{"formula": "Nb2OsNiSn2", "sg": "I-42d", "xc": "DFT (PBEsol)", "remark": "doubtful: the gap is so narrow that the bands may be inverted", "hole effective mass mh* harmonically averaged over directions [mₑ]": 0.360}
{"formula": "SrHN", "sg": "I4mm", "xc": "DFT-LDA", "hole effective mass mh* harmonically averaged over directions [mₑ]": 0.782}
{"formula": "Ca4Sc6O13", "sg": "I-43m", "xc": "DFT (PBEsol)", "remark": "doubtful", "hole effective mass mh* harmonically averaged over directions [mₑ]": 6.037}
{"formula": "ZnCd2HgSe4", "sg": "Pmm2", "xc": "r2SCAN meta-GGA", "hole effective mass mh* harmonically averaged over directions [mₑ]": 0.188}
{"formula": "Tl2Li3I5", "sg": "C2/m", "xc": "DFT (PBEsol)", "hole effective mass mh* harmonically averaged over directions [mₑ]": 0.589, "modulus of rigidity (Hill average) [GPa]": 7.16, "polycrystalline Young's modulus (Hill) [GPa]": 18.85, "Γ-point frequency of the computational cell's topmost phonon branch [cm⁻¹]": 315.8, "νH": 0.315, "longitudinal wave velocity of the polycrystalline aggregate [km/s]": 2.210}
{"formula": "Y2In2GaN5", "sg": "R-3m", "xc": "r2SCAN meta-GGA", "hole effective mass mh* harmonically averaged over directions [mₑ]": 0.676}
{"formula": "Cd4TeSe3", "sg": "P-43m", "xc": "DFT-LDA", "hole effective mass mh* harmonically averaged over directions [mₑ]": 0.121, "excess enthalpy over a mechanical mixture of F-43m CdTe and F-43m CdSe [meV/atom]": 11.53}
{"formula": "MgSnP2O8", "sg": "C2/m", "xc": "r²SCAN+rVV10", "remark": "doubtful", "hole effective mass mh* harmonically averaged over directions [mₑ]": 1.997}
{"formula": "CsNaTe", "sg": "P-6m2", "xc": "r2SCAN meta-GGA", "hole effective mass mh* harmonically averaged over directions [mₑ]": 0.779}
{"formula": "PbB2HfO6", "sg": "R-3", "xc": "MS-B86bl", "hole effective mass mh* harmonically averaged over directions [mₑ]": 1.742}
{"formula": "In2Al5P7", "sg": "R3m", "xc": "DFT-LDA", "hole effective mass mh* harmonically averaged over directions [mₑ]": 0.404}
{"formula": "GaAl4P5", "sg": "I-4", "xc": "DFT-LDA", "hole effective mass mh* harmonically averaged over directions [mₑ]": 0.313}
{"formula": "Ga2AlP2Sb", "sg": "I-4m2", "xc": "DFT (PBEsol)", "hole effective mass mh* harmonically averaged over directions [mₑ]": 0.163, "modulus of rigidity (Hill average) [GPa]": 41.08, "polycrystalline Young's modulus (Hill) [GPa]": 103.6, "C11 [GPa]": 138.5, "C12 [GPa]": 28.09}
{"formula": "PdTl2Cl6", "sg": "Fm-3m", "xc": "BLYP", "remark": "doubtful", "hole effective mass mh* harmonically averaged over directions [mₑ]": 2.108}
{"formula": "ZnSiPAs", "sg": "Cc", "xc": "r2SCAN meta-GGA", "hole effective mass mh* harmonically averaged over directions [mₑ]": 0.237}
{"formula": "CsLiI2", "sg": "P4/nmm", "xc": "MS0", "hole effective mass mh* harmonically averaged over directions [mₑ]": 0.693}